Computed values

With HSE06, we obtain for Sr2YBiO2Te3 [Cm] a shortest distance from Y to its first shell of neighbours of 2.032 Å and a longest distance from Y to its first shell of neighbours of 2.032 Å. With r²SCAN, we obtain for Nb₂Y₅O₁₂ [C2/m] a shortest distance from Y to its first shell of neighbours of 2.258 Å and a longest distance from Y to its first shell of neighbours of 2.454 Å. Calculations on yttrium sesquicarbide (Y₂C₃) [I4̄3d] (-2% axial strain in the [110] direction) with r²SCAN (remark: doubtful: the cells may differ in a second way, such as a distortion that only some of them made, so their differences needn't come from the stated change) yield a shortest distance from Y to its first shell of neighbours of 2.458 Å. Calculations on Y5S6 [C2/m] with r²SCAN yield a shortest distance from Y to its first shell of neighbours of 2.734 Å and a longest distance from Y to its first shell of neighbours of 2.774 Å.